Simulation summary

Q: What does LAK give for Zn3Se2Te (I-4m2) (uniaxially strained by +3% along [100])?
A: The cell volume per atom is 26.2 A^3/atom.

Q: What does HSE06 give for Cs6BiSbS6 (R3m) (remark: doubtful: it includes the strain energy of another functional's geometry)?
A: The enthalpy of formation is -0.97 eV per atom.

Q: What does MACE-MPA-0 (machine-learned potential) give for MoCo5 (Cmmm) (remark: without LO-TO splitting)?
A: The highest optical phonon frequency at Γ is 216 cm⁻¹.

Task: estimate the HSE06 result for Ag2CuPO4 (P1) (uniaxially strained by +1.6% along [001]).
Answer: calculated bandgap 1.75 eV

Task: estimate the r2SCAN result for Hf3Ge2 (P4/mbm) (at 2.5 GPa).
Answer: cell volume per atom 18.4 A^3/atom

Q: What does PBEsol give for ordered Hg0.4Zn0.6Se0.4S0.2Te0.4 (P1) (Cm-type order, 54% pairs of dissimilar atoms)?
A: The a is 4.188 Å, the lattice parameter b is 7.291 Å, the unit-cell parameter c is 9.387 Å, the density is 6.608 g/cm³ and the mean distance to the closest neighbouring atom is 2.486 Å.

Q: What does HSE06 give for MnPtCu2 (P4/mmm) (at 2.5 gigapascals)?
A: The electronic density of states near the Fermi level (within about 0.2 eV) is 0.163 states/eV per atom, the electron spin polarization in an energy window around EF is -2.40 % and the maximum atom-resolved spin moment is 4.391 Bohr magnetons.

Task: estimate the r2SCAN result for L12 NbCo3 (uniaxially strained by -1.6% along [001]).
Answer: density 9.647 g/cm³, mean distance to the closest neighbouring atom 2.533 Å, smallest first-neighbour distance of niobium 2.533 Å, maximum distance from Nb to its first-shell neighbors 2.560 Å and mean transverse strain ε_trans 0.528 %

Task: estimate the SevenNet-l3i5 (machine-learned potential) result for CdCu8 (I4/mmm).
Answer: enthalpy of formation 0.05 eV per atom

Task: estimate the r2SCAN result for Ca3Ta2O3Se4 (P63).
Answer: cell volume per atom 20.2 A^3/atom

Q: What does r2SCAN+rVV10 give for C22H12S4 (P-1) (at 1 gigapascals)?
A: The calculated bandgap is 1.57 eV.

Q: What does PET-OMat-S (machine-learned potential) give for Ti3NbN (Pm-3m)?
A: The enthalpy of formation is -0.74 eV per atom.

Q: What does HSE06 give for FeCo3Pt (P21/m) (at 12 GPa)?
A: The total magnetic moment per atom is 1.89 Bohr magnetons per atom.

Q: What does WC give for EuSi2 (europium disilicide) (I41/amd)?
A: The total magnetic moment per atom is 2.28 Bohr magnetons per atom.

Task: estimate the HSE06 result for Hf2CN4 (P-3m1) (+3% biaxial (0001) strain at constant perpendicular cell length).
Answer: mean distance to the closest neighbouring atom 1.747 Å, smallest first-neighbour distance of hafnium 2.138 Å and maximum distance from Hf to its first-shell neighbors 2.139 Å

Q: What does PBEsol+SOC give for Mn2RuAuSb2 (P-4m2)?
A: The total magnetic moment per atom is 1.18 Bohr magnetons per atom.